At the HSE06 hybrid DFT level, single hydrogen atom at an oxygen vacancy site in amorphous In-Ga-Sn oxide, cation ratio In:Ga:Sn = 1:1:1 (Fermi level at the conduction band minimum, against ½O2 and ½H2) (remark: a learned potential made the glass; not checked against measurements) shows a site-to-site standard deviation of the formation energy in charge state +1 of 0.22 eV.
According to r2SCAN meta-GGA, a single H trapped at an O vacancy in amorphous In–Sn–O with an In:Sn cation ratio of 9:1 (Fermi level at the conduction band minimum, against ½O2 and ½H2) (remark: a learned potential made the glass; not checked against measurements; some of its traps are shallow in r2SCAN, and may ionise in a larger cell) has a site-to-site standard deviation of the formation energy in charge state +1 of 0.53 eV.